{"compound": "monoclinic lanthanum cobaltate", "space_group": "P2_1/m, monoclinic", "system": "element: O, temperature: 1200, vacancies: 2", "method": "PET-MAD, by classical dynamics", "log10 of O's ionic conductivity (or its upper limit) at 1200 K with 2% of its sites empty, in dynamics under a universal potential [S/cm]": -0.32, "activation energy of O's diffusion with 2% of its sites empty, in dynamics under a universal potential [eV]": 0.24}
{"compound": "rhombohedral La2PaPO4", "space_group": "R-3m, rhombohedral", "system": "element: O, temperature: 1200, vacancies: 2", "method": "PET-MAD, by classical dynamics", "log10 of O's ionic conductivity (or its upper limit) at 1200 K with 2% of its sites empty, in dynamics under a universal potential [S/cm]": -0.31, "activation energy of O's diffusion with 2% of its sites empty, in dynamics under a universal potential [eV]": 0.45}